DFT results

the gas-phase ligand exchange Cu(Me-amd) + Al(CH3)3 → Cu(CH3) + Al(Me-amd)(CH3)2, Me-amd: N,N'-dimethylacetamidinate
functional: ωB97M-V//ωB97X-D3(BJ)
remark: not checked against measurements
298 K reaction enthalpy: -121.9 kJ/mol
molar Gibbs energy change on reaction at 100 °C and a pressure of 1 bar: -113.3 kJ/mol
molar Gibbs energy change on reaction at 200 °C and a pressure of 1 bar: -110.9 kJ/mol
molar Gibbs energy change on reaction at 300 °C and a pressure of 1 bar: -108.6 kJ/mol
molar Gibbs energy change on reaction at 400 °C and a pressure of 1 bar: -106.2 kJ/mol

gas-phase reaction RhCl(CO)2 + HCOOH → Rh(HCOO)(CO)2 + HCl
functional: CCSD(T)//ωB97X-D3(BJ)
remark: the same calculation in ωB97M-V missed its lab check on transition metals' reaction enthalpies
298 K reaction enthalpy: -40.9 kJ/mol

gas-phase reaction Zn(C2H5)Br → ZnBr + C2H5
functional: CCSD(T)//PBE0-D3(BJ)
remark: not checked against measurements
ΔH_298K of reaction: 301.5 kJ/mol

gas-phase silylation Rh(EtCp)(CO)2 + SiH4 → Rh(SiH3)(CO)2 + EtCpH, EtCpH: 1-ethylcyclopentadiene
functional: PBE0-D3(BJ)//ωB97X-D3(BJ)
remark: not checked against measurements
298 K reaction enthalpy: 123.2 kJ/mol

the gas-phase reaction P(NEtMe)3 + H2O → P(NEtMe)2(OH) + HNEtMe
functional: r2SCAN-D4//PBE0-D3(BJ)
remark: not checked against measurements
ΔH_298K for the reaction: -21.6 kJ/mol

gas-phase reaction SiHCl3 + NH3 → SiHCl2(NH2) + HCl
functional: r2SCAN-D4//PBE0-D3(BJ)
ΔH_298K for the reaction: 24.2 kJ/mol

gas-phase reaction SiCl3F → SiCl2F + Cl
functional: RPBE//PBE0-D3(BJ)
ΔH_298K of reaction: 419.4 kJ/mol

the gas-phase reaction WOBr3 → WBr3 + O
functional: CCSD(T)//PBE0-D3(BJ)
remark: not checked against measurements
ΔH_298K of reaction: 680.0 kJ/mol

gas-phase reaction Al(CH3)2I → Al(CH3)2 + I
functional: PBE0-D3(BJ)
remark: not checked against measurements
ΔH_298K of reaction: 354.8 kJ/mol
Δ_rS(298 K, 1 bar): 124 J/(mol K)

gas-phase reaction Ge(tBu)Cl3 → GeHCl3 + Me2C=CH2
functional: CCSD(T)//PBE0-D3(BJ)
remark: not checked against measurements
ΔH_298K for the reaction: 132.0 kJ/mol

the gas-phase reaction BHCl2 → BHCl + Cl
functional: ωB97M-V//PBE0-D3(BJ)
remark: not checked against measurements
ΔH_298K of reaction: 517.1 kJ/mol

the gas-phase reaction Ti(C5Me5)(OMe)3 + H2O → Ti(C5Me5)(OH)(OMe)2 + MeOH
functional: PBE0-D3(BJ)
remark: not checked against measurements
ΔH_298K for the reaction: 10.4 kJ/mol
entropy change of the reaction at 298 K and 1 bar: 17 J/(mol K)

the gas-phase abstraction AlH(CH3)2 + CH3 → Al(CH3)2 + CH4
functional: CCSD(T)//ωB97X-D3(BJ)
298 K reaction enthalpy: -78.5 kJ/mol

gas-phase reaction Zr(OiPr)4 + HF → ZrF(OiPr)3 + iPrOH
functional: r2SCAN-D4//PBE0-D3(BJ)
remark: not checked against measurements
ΔH_298K for the reaction: -51.2 kJ/mol

gas-phase oxidative addition Ru(cod)(CO)2 + SiH4 → RuH(SiH3)(cod)(CO)2, cod: 1,5-cyclooctadiene
functional: r2SCAN-D4//ωB97X-D3(BJ)
remark: the same calculation in ωB97M-V missed its lab check on transition metals' reaction enthalpies; the path may end in a higher isomer of the product
298 K reaction enthalpy: -110.1 kJ/mol

gas-phase reaction MoCpH(CO)3 + H2 → MoH2(CO)3 + CpH
functional: r2SCAN-D4//PBE0-D3(BJ)
remark: not checked against measurements
ΔH_298K for the reaction: 312.2 kJ/mol

gas-phase ligand exchange between RhF6 and Si2H6 to form RhHF5 and SiH3SiH2F
functional: ωB97M-V//ωB97X-D3(BJ)
remark: not checked against measurements; a species has a lower, rearranged form
298 K reaction enthalpy: -190.3 kJ/mol
molar Gibbs energy change on reaction at 100 °C and a pressure of 1 bar: -211.6 kJ/mol
molar Gibbs energy change on reaction at 200 °C and a pressure of 1 bar: -216.8 kJ/mol
molar Gibbs energy change on reaction at 300 °C and a pressure of 1 bar: -221.9 kJ/mol
molar Gibbs energy change on reaction at 400 °C and a pressure of 1 bar: -226.8 kJ/mol

bimolecular oxidative-addition reaction between Ni(CO)3(g) and CH3OH(g) producing NiH(CH3O)(CO)3(g)
functional: PBE0-D3(BJ)//ωB97X-D3(BJ)
remark: the same calculation in ωB97M-V missed its lab check on transition metals' reaction enthalpies; the path may end in a higher isomer of the product
298 K reaction enthalpy: 132.7 kJ/mol

gas-phase reaction MoCpMe(CO)3 + NH3 → MoCp(NH2)(CO)3 + CH4
functional: ωB97M(2)//PBE0-D3(BJ)
remark: not checked against measurements
ΔH_298K for the reaction: -3.5 kJ/mol

formation of Mo(SiH2ClO)ClF4 from MoOF4 and SiH2Cl2 via gas-phase addition
functional: PW6B95-D3(BJ)//ωB97X-D3(BJ)
remark: not checked against measurements
298 K reaction enthalpy: 25.2 kJ/mol

gas-phase reaction SiHF3 → SiF2 + HF
functional: ωB97M-V//PBE0-D3(BJ)
remark: not checked against measurements
ΔH_298K of reaction: 275.6 kJ/mol

gas-phase reaction Se(OEt)2 + NH3 → Se(NH2)(OEt) + EtOH
functional: ωB97M-V//PBE0-D3(BJ)
remark: not checked against measurements
ΔH_298K for the reaction: -3.5 kJ/mol
free energy change ΔG for the reaction at 298 K, 1 bar: -11 kJ/mol
free energy change ΔG for the reaction at 500 K, 1 bar: -18 kJ/mol
free energy change ΔG for the reaction at 700 K, 1 bar: -25 kJ/mol

gas-phase reaction Cu(acac)2 + NH3 → Cu(NH2)(acac) + Hacac, acac: acetylacetonato
functional: ωB97M-V//PBE0-D3(BJ)
remark: not checked against measurements
ΔH_298K for the reaction: 108.4 kJ/mol
free energy change ΔG for the reaction at 298 K, 1 bar: 92 kJ/mol
free energy change ΔG for the reaction at 500 K, 1 bar: 80 kJ/mol
free energy change ΔG for the reaction at 700 K, 1 bar: 67 kJ/mol

gas-phase reaction RuCp2 → Ru(cyclo[CCHCHCHCH])Cp + H
functional: PBE0-D3(BJ)
remark: not checked against measurements
ΔH_298K of reaction: 468.1 kJ/mol
Δ_rS(298 K, 1 bar): 145 J/(mol K)

gas-phase reaction NbCl5 + HCOOH → Nb(HCOO)Cl4 + HCl
functional: PBE0-D3(BJ)//ωB97X-D3(BJ)
remark: the same calculation in ωB97M-V missed its lab check on transition metals' reaction enthalpies
298 K reaction enthalpy: -5.3 kJ/mol

gas-phase ligand exchange Ir(MeCp)(cod) + AlH3 → IrH(cod) + AlH2(MeCp), cod: 1,5-cyclooctadiene
functional: ωB97M-V//ωB97X-D3(BJ)
remark: not checked against measurements
298 K reaction enthalpy: 151.8 kJ/mol
molar Gibbs energy change on reaction at 100 °C and a pressure of 1 bar: 129.8 kJ/mol
molar Gibbs energy change on reaction at 200 °C and a pressure of 1 bar: 123.8 kJ/mol
molar Gibbs energy change on reaction at 300 °C and a pressure of 1 bar: 117.8 kJ/mol
molar Gibbs energy change on reaction at 400 °C and a pressure of 1 bar: 111.7 kJ/mol

the gas-phase reaction CoCp(cod) + NH3 → Co(NH2)(cod) + CpH, cod: 1,5-cyclooctadiene
functional: ωB97M(2)//PBE0-D3(BJ)
remark: not checked against measurements; far from the other functionals; a ground state's spin is unsure
ΔH_298K for the reaction: 358.9 kJ/mol

gas-phase reaction In(OEt)3 → InH(OEt)2 + MeCHO
functional: ωB97M(2)//PBE0-D3(BJ)
remark: not checked against measurements
ΔH_298K for the reaction: 75.1 kJ/mol

gas-phase reaction Hf(OEt)4 + HF → HfF(OEt)3 + EtOH
functional: ωB97M-V//PBE0-D3(BJ)
remark: not checked against measurements
ΔH_298K for the reaction: -47.9 kJ/mol
free energy change ΔG for the reaction at 298 K, 1 bar: -53 kJ/mol
free energy change ΔG for the reaction at 500 K, 1 bar: -59 kJ/mol
free energy change ΔG for the reaction at 700 K, 1 bar: -65 kJ/mol

gas-phase reaction SiH3N(C(CH3)(NCH3))(CH3) → SiHN(C(CH3)(NCH3))(CH3) + H2
functional: PBE0-D3(BJ)
remark: not checked against measurements
ΔH_298K of reaction: 116.7 kJ/mol
Δ_rS(298 K, 1 bar): 124 J/(mol K)

the gas-phase reaction Zn(N(CH3)2)(C2H5) → ZnH(C2H5) + CH3NCH2
functional: ωB97M-V//PBE0-D3(BJ)
remark: not checked against measurements
ΔH_298K of reaction: 100.2 kJ/mol

gas-phase ligand exchange between RuF5 and SiH2Cl2 to form RuClF4 and SiH2ClF
functional: CCSD(T)//ωB97X-D3(BJ)
remark: not checked against measurements
298 K reaction enthalpy: -118.3 kJ/mol